{"compound": "CdSnSi2O6", "space_group": "C2/c", "method": "DFT-LDA", "mean electron mass [electron masses]": 1.69}
{"compound": "InSe", "system": "sheet, +2% uniaxial strain along a shortest lattice vector", "method": "DFT (PBE)", "mean electron mass [electron masses]": 0.38}
{"compound": "thenardite (Na2SO4)", "space_group": "Fddd", "system": "+3% biaxial strain in the (001) plane", "method": "WC", "mean electron mass [electron masses]": 0.52}
{"compound": "B3 MgTe", "method": "DFT (PBE)", "mean electron mass [electron masses]": 0.17}
{"compound": "ScLaO3", "space_group": "P-3m1", "method": "DFT (PBEsol)", "mean electron mass [electron masses]": 1.68}
{"compound": "SiSe2", "space_group": "Ibam", "system": "-3.6% strain applied along the [001] axis", "method": "r²SCAN+D3(BJ)", "mean electron mass [electron masses]": 0.72}
{"compound": "TiHfY2O7", "space_group": "Cm", "method": "DFT (PBEsol)", "remark": "doubtful: the k-points may have missed a band edge, or a crossing of bands", "mean electron mass [electron masses]": 3.78}
{"compound": "ZnCa2N2", "space_group": "I4/mmm", "system": "+0.8% (001) biaxial strain", "method": "DFT (PBE)", "mean electron mass [electron masses]": 1.31}
{"compound": "BaTaSbO6", "space_group": "F-43m", "method": "LAK", "mean electron mass [electron masses]": 0.36}
{"compound": "ZnCdMgSe3", "space_group": "P3m1", "system": "same cell size and shape as MgCdZnS3", "method": "DFT (PBE)", "mean electron mass [electron masses]": 0.13}
{"compound": "SnTiPbBaO6", "space_group": "P4_2/mmc", "method": "DFT (PBE)", "mean electron mass [electron masses]": 0.76}
{"compound": "ordered Cd0.5Zn0.5S", "space_group": "P-4m2", "method": "r2SCAN meta-GGA", "mean electron mass [electron masses]": 0.17}
{"compound": "GaBP2", "space_group": "R3m", "method": "DFT (PBEsol)", "remark": "doubtful: the gap is so narrow that the bands may be inverted", "mean electron mass [electron masses]": 0.31}
{"compound": "SnGeO2", "space_group": "P21/m", "method": "rev-vdW-DF2", "remark": "doubtful", "mean electron mass [electron masses]": 0.53}
{"compound": "PbSnO2", "space_group": "P4mm", "system": "+2% uniaxial strain along [001]", "method": "LDA (VWN)", "mean electron mass [electron masses]": 0.28}
{"compound": "SnGeBi2Te5", "space_group": "R3m", "method": "DFT-LDA", "remark": "doubtful: the gap is so narrow that the bands may be inverted", "mean electron mass [electron masses]": 0.17}
{"compound": "Sc3YIn4N8", "space_group": "P3m1", "method": "r2SCAN meta-GGA", "mean electron mass [electron masses]": 0.22}
{"compound": "w-BN", "space_group": "P6_3mc", "method": "DFT (PBEsol)", "mean electron mass [electron masses]": 0.41}
{"compound": "TaNbN2", "space_group": "Imm2", "method": "mBJ", "mean electron mass [electron masses]": 0.54}
{"compound": "GeSiN2O", "space_group": "Cm", "system": "-1% uniaxial strain along [100]", "method": "DFT-LDA", "mean electron mass [electron masses]": 0.60}
{"compound": "Sc2LuLaO6", "space_group": "R32", "method": "DFT-LDA", "mean electron mass [electron masses]": 0.67}
{"compound": "H", "space_group": "Cmmm", "system": "[010]–[100] shear strain: +0.75%", "method": "r²SCAN+D3(BJ)", "remark": "doubtful", "mean electron mass [electron masses]": 0.78}
{"compound": "ordered AlAs0.75Sb0.25", "space_group": "Pmm2", "method": "LAK", "mean electron mass [electron masses]": 0.26}
{"compound": "MgSn5O6", "space_group": "P4mm", "system": "+2.25% (001) biaxial strain", "method": "SCAN", "mean electron mass [electron masses]": 0.37}